r²SCAN gives the (221) face of TiW2Fe [#225] a work function of 4.05 eV.